DFT results

r2SCAN+rVV10 gives W single atom on free-standing graphene with a V_C defect whose 3 nearest-neighbour atoms are substituted by N (where the adatom comes to rest) (remark: this method missed its lab check) a normal distance to the central plane of the 2D layer of 1.30 Å.
DFT-r2SCAN predicts that Co incorporated on the Ti sublattice in anatase TiO₂ [I4₁/amd] (global-minimum configuration found for each charge state) (remark: the supercell may bias an open shell's anisotropy; not checked against measurements) has a lowest eigenvalue of the elastic dipole tensor in charge state -1, with the Fermi level at the VBM (positive for lattice expansion) of -0.8 eV, a median eigenvalue of Pij for q = -1 and EF = Ev (positive = lattice expansion) of 0.9 eV and a P_max(q = -1, EF = E_VBM), largest eigenvalue of the elastic dipole tensor (positive = expansion) of 3.4 eV.
r2SCAN+rVV10 predicts that one N2 molecule in H-containing amorphous SiOCN (11 at.% H, simulated as Si₄₀O₄₀N₁₈C₁₀H₁₄) (at one cell's bottleneck, in a ring of 11 Si, 2 C, 2 N and 7 O atoms, centred 2.24 Å from the nearest atom of the undisturbed glass, closest contact N to H 2.41 Å) (remark: not checked against measurements; the glass is a bond-switching model; for the intact gas, which may also react with the glass) has an activation energy for permeation, from the gas phase to the top of the easiest path through the glass of 0.16 eV, a diffusion barrier (highest point on the lowest-barrier path through the glass, relative to the lowest-energy site) of 0.47 eV and a zero-point vibrational energy correction to the permeation barrier height of 0.04 eV.
HSE06-D3(BJ)//r2SCAN+rVV10 gives the etch step *AlF2 + HCl(g) → *AlF2-Cl + H (on 1 O) (HCl splitting its H-Cl bond) on amorphous Al₂O₃ with an areal fluorine density of 7.2 atoms/nm² (Al site starting with two Al–F bonds (1.65, 1.72 Å) and two Al–O bonds (1.79, 1.82 Å), 1.11 nm² periodic cell) (remark: not checked against measurements; one patch of a glass that a learned potential made; one site of one small amorphous model; the surface is metastable, as it has a lower form) a pre-reaction adsorption energy (negative = favorable) of -0.67 eV and an E(product) − E(separated reactants) of -0.23 eV.
rev-vdW-DF2 predicts that CH₂NH₂/ScSi(010) (Sc/Si-terminated, axis convention c < a < b) has a minimum bond length from adsorbed-species carbon to surface scandium of 2.33 Å, a minimum bond length from adsorbed-species nitrogen to surface scandium of 2.29 Å, a r_max(C–H), adsorbate-internal bonds of 1.11 Å, an intra-adsorbate C–N bond length of 1.51 Å and an intra-adsorbate N–H bond length of 1.03 Å.
r2SCAN+rVV10 predicts that tetrakis(dimethylamido)hafnium adsorbed on a full inhibitor layer of 1,3-dimethylimidazol-2-ylidene (bound by IMe + H* → C5H9N2*; 0.7 per nm²) on OH-terminated amorphous SiO₂ (4.1 OH nm⁻²) (1.45 nm² supercell) (remark: one patch of a glass that a learned potential made; the slab has a lower form) has a shortest N–H distance between the molecule and the surface (N in the molecule, H in the surface) of 1.58 Å, a shortest Hf–O distance between the molecule and the surface (Hf in the molecule, O in the surface) of 2.26 Å, a precursor Hf height above the top non-hydrogen atom of the undisturbed layer of 0.9 Å and a net Bader charge of the adsorbed molecule of 0.06 e.
HSE06 (relaxed in HSE06) gives the F_O defect in a-In-Ga-O (In/Ga = 1/5) (on a host O site, original nearest neighbours Ga (1.85 Å), Ga (1.86 Å) and In (2.18 Å)) (remark: a learned potential made the glass; not checked against measurements; one site in one model) a V_O filling energy per ½F₂ (charge 0 vacant, +1 occupied, εF at the CBM, negative if energy is released) of -3.86 eV and a V_O filling energy per ½F₂ (charge +2 vacant, +1 occupied, εF at the CBM, negative if energy is released) of -5.69 eV.
B3LYP-D4/C-PCM predicts that the third intermediate in the aqueous cleavage of the Si-O bond of Si(OH)F2-OSi(OH)3 (a cluster model of SiO2) by water (helped by H3PO4) (3 further explicit waters, etchant at 1 mol/L, associative path; at this point: adduct) has a Si(central)–O(leaving) bond length of 1.883 Å.
HISS gives interstitial H next to interstitial H in 4H-SiC [P63mc] (net spin 1 μB at charge -1 and 0 μB at charge -2) (remark: one charge is never the lowest (negative U); the pair isn't bound at some charges; such values missed their lab check) an E(q = -1, Req of q = -2) − E(q = -1, Req of q = -1) of 0.75 eV, a Huang–Rhys factor S for relaxation in charge state -1 from the geometry of charge state -2 of 11, a ħω_eff, charge state q = -1, along the -1/-2 configuration coordinate of 67 meV, an E(q = -2, Req of q = -1) − E(q = -2, Req of q = -2) of 0.90 eV, a Huang–Rhys factor S for relaxation in charge state -2 from the geometry of charge state -1 of 11 and a ħω_eff, charge state q = -2, along the -1/-2 configuration coordinate of 76 meV.
DFT-r2SCAN predicts that an In atom (bonded to 5 O and 1 H; to 6 O without the defect; 2.12 Å from the defect) at an O vacancy holding two H (charge +2; as one H on metal and a hydroxyl; the missing O was bonded to 2 In, 1 Ga and 1 Zn; nearest metals Ga at 1.9 Å, In at 2.2 Å, In at 2.6 Å, Zn at 2.6 Å and Zn at 3.5 Å) in amorphous InGaZnO₄ with a low mass density of 4.75 g cm⁻³ (remark: not checked against measurements; a learned potential made the glass; without the cell's charged background, about 0.2 eV higher per unit of positive charge; with the core hole its sign may differ) has an In 1s binding energy shift without final-state effects, relative to the In average in the defect-free film of 0.90 eV and an initial-state ΔBE(In 1s) vs. the same atom without the defect of 0.55 eV.
r2SCAN+rVV10 gives the reaction N-H* + Hf(NEtMe)4 → N-Hf(NEtMe)3* + HNEtMe (Hf(NEtMe)4 = tetrakis(ethylmethylamido)hafnium) at a full inhibitor layer of acetic acid (bound by AcOH + NH2* → C2H3O2* + NH3; 4.3 per nm²) on amorphous Si3N4 with 4.3 NH2 and 4.3 NH per nm² (1.16 nm² cell) (remark: not checked against measurements; crowded by its periodic images; its edge-sharing tetrahedra may be unusually reactive; one patch of a glass that a learned potential made; the slab has a lower form) an Ea from the adsorbed state of 1.84 eV.
harmonic transition-state theory on RPBE//rev-vdW-DF2 gives CHCN* → CH* + CN* on Si-terminated CoSi₂(111) a log10 kf(200 °C) in s⁻¹ of -1.9, a log10 kf(300 °C) in s⁻¹ of 0.7, a log10 kf(400 °C) in s⁻¹ of 2.5 and a log10 of the site-normalized backward rate constant in s⁻¹ at unit coverages, 300 °C of 9.3.
rev-vdW-DF2 gives bond scission in SiHCl₂* yielding SiHCl* + Cl* on hexagonal MoSi₂(10-11) terminated by Si atoms (remark: this method missed its lab check) a transition-state energy relative to the adsorbed reactant of 0.04 eV.
r2SCAN-D4/SMD//B3LYP-D4 gives the aqueous reaction Si(NH₂)₂F-NHSiH₃ + F⁻ (Si–N cleavage, SiN_x cluster model) (associative pathway, 4 additional explicit waters, etchant concentration 1 mol/L) (remark: this method missed its lab check; probably overstates the barrier, as another protonated group would leave first; ωB97M-V's Si-N barriers are far below those from measured etch rates) a free energy of activation ΔG_act (25 °C, max. rise from reactants or any prior minimum) of 71.7 kJ mol⁻¹ and a log10 of the per-bond transition state theory rate in s⁻¹ at 25 °C in 1 M etchant of 0.2.
PBE0-D3(BJ)//ωB97X-D3(BJ) predicts that the gas-phase dissociative electron attachment e⁻ + ZnCpCl → ZnCp + Cl⁻ (remark: not checked against measurements) has a minimum energy thermochemically required for the reaction at 0 K of 0.80 eV.
LAK ΔSCF on r2SCAN geometries predicts that an In atom (neighbours O at 2.13, 2.13, 2.18, 2.21 and 2.23 Å; H at 1.86 Å; nearest metal Ga at 3.13 Å; 1.86 Å from the defect) at an O vacancy holding one H (charge -1; as H on metal; the missing O was bonded to 3 In and 1 Ga; nearest metals In at 1.6 Å, In at 1.7 Å, In at 2.5 Å, In at 3.3 Å and In at 3.4 Å) in amorphous In-Ga-Zn oxide (In:Ga:Zn = 4:1:1) (remark: not checked against measurements; a learned potential made the glass; it may ionize in a larger cell; metals trap two of the electrons, and in HSE06 such forms are almost never as stable as charge +1; without the cell's charged background, about 0.2 eV higher per unit of positive charge) has an indium 3d core-level binding energy minus its mean value in the film without defects of -0.25 eV.